compound & symmetry & case & theory & result \\
\hline
delta-tungsten mononitride & P-6m2, hexagonal & - & AM05 & DOS near E$_F$ (about ±0.2 eV) 0.517 states/eV per atom; average Fermi velocity 7.021 10⁵ m/s \\
Co2 Ge1 Ir2 Si3 & Pm, monoclinic & fixed Co$_2$Ni$_2$GeSi$_3$ cell & PBEsol & DOS near E$_F$ (about ±0.2 eV) 0.509 states/eV per atom \\